When a vacuum-separated ZrO2 (111) slab containing 5 cation layers and constructed from the monoclinic structure (space group P21/c) (1×2 in-plane supercell, unpassivated) is calculated with r2SCAN+rVV10 (remark: the same calculation in HSE06 missed its lab check; the k-mesh can miss a band edge), the ionization energy from the bulk VBM averaged over both surfaces is 7.20 eV.